{"compound": "AuIr3", "space_group": "P4/mmm", "method": "PET-OMat-S (machine-learned potential)", "elastic Debye temperature [K]": 299.7}
{"compound": "2H-GaSb", "method": "r2SCAN", "elastic Debye temperature [K]": 264.1, "measured": "GaSb (zincblende, F-43m): Debye temperature 266 K (300 K)"}
{"compound": "Rb2GeBr4", "space_group": "I4/mmm", "method": "r2SCAN", "elastic Debye temperature [K]": 149.8}
{"compound": "HfU2", "space_group": "P6/mmm", "method": "LDA+SOC", "elastic Debye temperature [K]": 292.1}
{"compound": "Ga2TlAg3S6", "space_group": "I-4", "method": "PBEsol", "elastic Debye temperature [K]": 224.8}
{"compound": "alpha-PbO2-type GeO2", "method": "r2SCAN", "elastic Debye temperature [K]": 766.1, "measured": "GeO2 (amorphous): Debye temperature 309 K (low-temperature limit)"}
{"compound": "Sn4Zn2Ba3", "space_group": "C2/m", "method": "PBEsol", "elastic Debye temperature [K]": 226.6}
{"compound": "MoCr4Nb2Ta", "space_group": "Pmmm", "method": "HSE06", "elastic Debye temperature [K]": 364.0}
{"compound": "TiZrRb4Sb4", "space_group": "I222", "method": "r2SCAN", "elastic Debye temperature [K]": 124.7}
{"compound": "SnNi", "space_group": "C2/m", "method": "r2SCAN", "elastic Debye temperature [K]": 342.9}
{"compound": "MoFe3", "space_group": "Pm-3m", "method": "PBEsol", "elastic Debye temperature [K]": 541.2}
{"compound": "Ag3Pt", "space_group": "I4/mmm", "method": "HSE06", "elastic Debye temperature [K]": 226.5}
{"compound": "Ta2Ge", "space_group": "I4/mmm", "system": "on the lattice of Ta2Sn", "method": "PBEsol", "elastic Debye temperature [K]": 284.3}
{"compound": "Fe3As", "space_group": "Pm-3m", "method": "SOGGA", "elastic Debye temperature [K]": 202.0}
{"compound": "LaZnSrBaTe4", "space_group": "P2/m", "method": "HSE06", "elastic Debye temperature [K]": 157.4}
{"compound": "ZrNbMo2Si2", "space_group": "Pmn21", "method": "r2SCAN", "elastic Debye temperature [K]": 505.9}
{"compound": "ZnCr5V6", "space_group": "Immm", "method": "PBEsol", "elastic Debye temperature [K]": 439.0}
{"compound": "Rb2CdSnTe4", "space_group": "I-42m", "method": "r2SCAN", "elastic Debye temperature [K]": 140.9}
{"compound": "Sc3Ca2Se6", "space_group": "C2/m", "method": "PBEsol", "elastic Debye temperature [K]": 332.1}
{"compound": "CuRh2Hf", "space_group": "P4/mmm", "method": "r2SCAN", "elastic Debye temperature [K]": 362.6}
{"compound": "SnZnBr6", "space_group": "R-3", "method": "BLYP", "elastic Debye temperature [K]": 154.1}
{"compound": "PtIr", "space_group": "I4_1/amd", "method": "HSE06", "elastic Debye temperature [K]": 358.5}
{"compound": "Zr5C4O", "space_group": "Immm", "method": "r2SCAN", "elastic Debye temperature [K]": 699.2}
{"compound": "K2Mg2SbBi", "space_group": "P4mm", "method": "PBEsol", "elastic Debye temperature [K]": 199.2}
{"compound": "AgIrS4", "space_group": "P2/m", "method": "r2SCAN", "elastic Debye temperature [K]": 331.3}
{"compound": "KCsGe2H6", "space_group": "Pm", "system": "fixed RbKGe2H6 cell", "method": "r2SCAN", "elastic Debye temperature [K]": 202.8}
{"compound": "BiAg4", "space_group": "C2/m", "method": "HSE06", "elastic Debye temperature [K]": 147.7}
{"compound": "AlGa3PSb3", "space_group": "Pmm2", "method": "PET-MAD-S 1.6 (machine-learned potential)", "elastic Debye temperature [K]": 292.2}
{"compound": "TlK2Br3", "space_group": "Immm", "method": "PBEsol", "elastic Debye temperature [K]": 139.7}
{"compound": "PbK2As2", "space_group": "Ibam", "method": "PBEsol", "elastic Debye temperature [K]": 111.3}
{"compound": "Nb3CAs", "space_group": "Cmcm", "method": "r2SCAN", "elastic Debye temperature [K]": 432.2}
{"compound": "Pd3Pt3ScY5", "space_group": "Imm2", "method": "PBEsol", "elastic Debye temperature [K]": 238.1}